{"formula": "Mg–Hf pair replacing two host Al atoms at the 180° domain wall lying in the (10-10) plane of wurtzite (P6_3mc) AlN", "case": "zigzag inversion domain boundary (IDB*), charge state q = 0, defect at fractional coordinates (0.333, 0.667, 0) and (-0.333, 0.333, -0.5) of the non-polar parent cell, one defect per 93 Å² of wall, planar wall motion", "xc": "HSE06 on r2SCAN+rVV10 geometries", "remark": "not checked against measurements", "highest overall energy barrier for domain-wall motion past the defect in the easier direction [eV]": 3.123, "overall migration barrier of the domain wall past the defect in the harder direction [eV]": 3.219, "pristine-wall migration barrier for the same area of wall [eV]": 3.071}
{"formula": "SiHCl* dissociation to SiCl* + H* on the CoSi2(110) surface exposing both Co and Si", "xc": "optB88-vdW//rev-vdW-DF2", "remark": "not checked against measurements", "surface reaction energy ΔE, each adsorbate in its own cell [eV]": -0.30}